Computed values

When the calcium yttrium sulfide Ca3Y5S8 [R-3m] is calculated with DFT (r2SCAN), the Re εr at 633 nm wavelength is -3.0 and the absorptive part ε2 of the complex permittivity for 633 nm light is 1.3.
When intermetallic SrAuZn2In [Imm2] is calculated with DFT (r2SCAN), the Re εr at 633 nm wavelength is -15 and the absorptive part ε2 of the complex permittivity for 633 nm light is 16.
When intermetallic TiNbMo2 [Fm-3m] is calculated with DFT (r2SCAN), the Re εr at 633 nm wavelength is -2.4 and the absorptive part ε2 of the complex permittivity for 633 nm light is 19.
We ran DFT (r2SCAN) on the magnesium silver arsenide MgAgAs [Pnma] and found that its Re εr at 633 nm wavelength is 22 and its absorptive part ε2 of the complex permittivity for 633 nm light is 13.
When Y3GeO2 [Immm] is calculated with DFT (r2SCAN), the Re εr at 633 nm wavelength is 1.8 and the absorptive part ε2 of the complex permittivity for 633 nm light is 5.7.
We ran DFT (r2SCAN) on La4Pd12Au [Im-3m] and found that its Re εr at 633 nm wavelength is 13 and its absorptive part ε2 of the complex permittivity for 633 nm light is 15.
When the vanadium chromium cobalt silicide VCrCoSi [F-43m] is calculated with DFT (r2SCAN), the Re εr at 633 nm wavelength is 12 and the absorptive part ε2 of the complex permittivity for 633 nm light is 23.
When La2PTe [R3m] is calculated with r2SCAN+rVV10, the Re εr at 633 nm wavelength is 7.7 and the absorptive part ε2 of the complex permittivity for 633 nm light is 3.7.
We ran DFT (r2SCAN) on Ti3C2P [P6_3/mmc] and found that its Re εr at 633 nm wavelength is 7.5 and its absorptive part ε2 of the complex permittivity for 633 nm light is 27.
We ran DFT (r2SCAN) on the magnesium platinum germanide Mg8Pt2Ge [Immm] and found that its Re εr at 633 nm wavelength is -4.4 and its absorptive part ε2 of the complex permittivity for 633 nm light is 16.
When intermetallic ZrTiRh [P4/nmm] is calculated with DFT (r2SCAN), the Re εr at 633 nm wavelength is -2.7 and the absorptive part ε2 of the complex permittivity for 633 nm light is 33.
We ran DFT (r2SCAN) on the magnesium tantalum rhodium boride Mg2TaRh5B2 [P4/mbm] and found that its Re εr at 633 nm wavelength is 6.9 and its absorptive part ε2 of the complex permittivity for 633 nm light is 17.